wurtzite GaN (P63mc) | PBEsol | bulk elastic modulus 189 GPa; vs observed: bulk modulus = 188 GPa (hexagonal)